Q: What does r²SCAN+rVV10 give for a slab of Pca2_1 Hf0.5Zr0.5O2(111) in contact on both sides with the (111) surface of short-circuited iridium electrodes (6 cation planes thick, ordered alloy, fcc Ir strained to fit the film, abrupt single-domain model, polarization counted from cubic fluorite, polarized from bottom to top, with one O vacancy just above cation plane 1 from the bottom (by its place in the cubic fluorite), on a site that is threefold in the bulk, one per 45 Å², neutral cell, planes counted from the interface that the polarization points away from) (remark: not checked against measurements)?
A: The defect-induced band shift relative to the Fermi level in cation plane 1 is -0.16 eV, the defect-induced band shift relative to the Fermi level in cation plane 2 is -0.05 eV, the defect-induced band shift relative to the Fermi level in cation plane 3 is -0.06 eV, the defect-induced band shift relative to the Fermi level in cation plane 4 is -0.03 eV, the defect-induced band shift relative to the Fermi level in cation plane 5 is -0.02 eV and the defect-induced band shift relative to the Fermi level in cation plane 6 is 0.00 eV.

Task: estimate the r²SCAN+rVV10 result for a slab of Pca2_1 Hf0.5Zr0.5O2(111) in contact on both sides with the (111) surface of short-circuited platinum electrodes (6 cation planes thick, ordered alloy, fcc Pt strained to fit the film, abrupt single-domain model, polarization counted from cubic fluorite, polarized from bottom to top, with one O vacancy just above cation plane 5 from the bottom (by its place in the cubic fluorite), on a site that is threefold in the bulk, one per 45 Å², neutral cell, planes counted from the interface that the polarization points away from) (remark: not checked against measurements; an electrode reconstructed; the vacancy moved to another sort of site, and these values are for that one).
Answer: defect-induced band shift relative to the Fermi level in cation plane 1 -0.08 eV, defect-induced band shift relative to the Fermi level in cation plane 2 -0.10 eV, defect-induced band shift relative to the Fermi level in cation plane 3 -0.15 eV, defect-induced band shift relative to the Fermi level in cation plane 4 -0.20 eV, defect-induced band shift relative to the Fermi level in cation plane 5 -0.31 eV and defect-induced band shift relative to the Fermi level in cation plane 6 -0.22 eV